{"compound": "Ge2SSe", "space_group": "#156", "system": "neutral V_Ge (site 5 of 6), 48-atom supercell, referenced to the pure elements", "method": "LDA", "remark": "doubtful: it includes the strain energy of another functional's geometry", "formation energy [eV]": 0.41}
{"compound": "Cu3Nb2O8(010) surface", "space_group": "#2", "system": "film thickness 4.8 Å", "method": "r2SCAN", "remark": "not the ground state", "specific surface energy [J/m^2]": 1.39}
{"compound": "KAg2VO4(100) surface", "space_group": "#121", "system": "film thickness 11.6 Å", "method": "HISS", "calculated band-gap energy [eV]": 3.36}
{"compound": "ReB2-type RuB2(10-10) surface", "space_group": "#194", "system": "film thickness 5.0 Å", "method": "WC", "vacuum work function [eV]": 4.97}
{"compound": "Sc6AgTe2(10-10) surface", "space_group": "#189", "system": "film thickness 13.5 Å", "method": "rev-vdW-DF2", "remark": "doubtful: it includes the strain energy of another functional's geometry", "specific surface energy [J/m^2]": 1.07}
{"compound": "IrPd7", "space_group": "#225", "method": "r2SCAN+SOC", "DOS within ~0.4 eV of E_F [states/eV per atom]": 1.520}
{"compound": "Sc3Rh", "space_group": "Pnma", "system": "(010) surface, 4.2 Å film", "method": "HSE12s", "calculated band-gap energy [eV]": 0.00, "expt.": "bulk Sc3Rh (phase not stated): band gap = 0 eV (a metal, no gap)"}
{"compound": "CaZrIr2Al(100) surface", "space_group": "#119", "system": "film thickness 6.3 Å", "method": "r2SCAN", "remark": "doubtful", "DOS within ~0.2 eV of E_F [states/eV per atom]": 0.531}
{"compound": "Hf4AlC2Se", "space_group": "#187", "method": "r2SCAN", "V/N [Å³ per atom]": 16.2}
{"compound": "Cs3AuO", "space_group": "#194", "system": "N_O, site fraction 1/6", "method": "r2SCAN50", "calculated largest gap near E_F [eV]": 3.482, "calculated occupied-unoccupied gap [eV]": 3.482, "net magnetic moment of the simulation cell (spin only) [μB]": 1, "maximum local spin moment [μB]": 0.673}
{"compound": "rhombohedral Bi2Te3", "system": "S_Te (3-fold site), site fraction 1/21", "method": "PET-OMAD-S+D3(BJ) (machine-learned potential)", "ΔE_sub [eV]": -0.28}
{"compound": "Ba2Sr2SnS5", "space_group": "#8", "method": "HSE06", "median optical transition energy [eV]": 5.557}